A (111) film of Pd2Ni6N (about 8 Å thick (on the ordered crystal's own axes), with Cu for the outermost Ni) was studied in HSE06 hybrid DFT, where its calculated band gap equals 0.00 eV.